Calculations on Pd$_{4}$CaGe$_{2}$ (P4$_{2}$/mnm) with r²SCAN yield a bulk modulus of 129 GPa.